First-principles data

B on C's site in 4H-SiC (space group P63mc) (4H polytype, charge +1, spin 1, on the quasi-cubic site of C, about Cs symmetry, nucleus: C with 4 Si at 1.88 to 1.90 Å, 3.09 Å from the atom with the most spin, mean of 4 alike) was studied in HSE (remark: the ground state is unsure), where its A_iso(¹³C) equals 5.07 MHz, its dipolar ¹³C hyperfine coupling constant T (A∥ = a_iso + 2T) equals 3.66 MHz, its spin density integrated over the atom's Voronoi cell equals 0.077 electrons, its spin-up minus spin-down s occupation in the atom's PAW sphere equals 0.003 electrons and its net p-electron spin within the atom's projector augmented-wave sphere equals 0.047 electrons.